formula & symmetry & case & theory & E$_{surf}$ [J/m²] \\
\hline
InGaZnO4 & R3m & (11-20) surface, 6.7 Å film & PBE & 0.93 \\